First-principles data

Calculations on Na3LiNb4O12 (R3) with GGA-PBEsol yield a mean electron effective mass of 1.02 electron masses.
Calculations on SnGe5N8 (Pm) with GGA-PBEsol yield a mean electron effective mass of 0.22 electron masses.
Calculations on a two-dimensional structure of α-platinum dioxide (P-3m1) (1L nanosheet) with LDA yield a mean electron effective mass of 1.40 electron masses.
With SCAN, we obtain for ScInN2 (P4/mmm) a mean electron effective mass of 0.14 electron masses.
Calculations on Ba2SO5 (C2/m) with GGA-PBE yield a mean electron effective mass of 0.51 electron masses.
Calculations on Pb4CdTe5 (I4/m) with r²SCAN (remark: doubtful: the gap is so narrow that the bands may be inverted) yield a mean electron effective mass of 0.17 electron masses.
Calculations on Zn4TeSe3 (P-43m) with GGA-PBE yield a mean electron effective mass of 0.08 electron masses.
With GGA-PBE, we obtain for K2BiSbO6 (R3) a mean electron effective mass of 0.52 electron masses.
With optB88-vdW, we obtain for rock-salt barium sulfide a mean electron effective mass of 0.41 electron masses.
Calculations on Mg4Si3GeN8 (P1) with GGA-PBEsol yield a mean electron effective mass of 0.33 electron masses.
Calculations on Pb4HfZr3O12 (I4mm) with GGA-PBEsol yield a mean electron effective mass of 0.32 electron masses.
With r²SCAN, we obtain for SnSi5 (Imm2) (remark: doubtful) a mean electron effective mass of 0.27 electron masses.
With PBE+D3(BJ), we obtain for a two-dimensional structure of hexagonal gallium(II) sulfide (4 ML) a mean electron effective mass of 0.50 electron masses.
With LDA, we obtain for a sheet of MoSeTe (P63mc) (1 layer) (remark: doubtful) a mean electron effective mass of 0.61 electron masses.
With r²SCAN, we obtain for Sc2GeSiO7 (Cm) a mean electron effective mass of 2.17 electron masses.
With r2SCAN+rVV10, we obtain for ScTaN2O (Cmmm) a mean electron effective mass of 0.43 electron masses.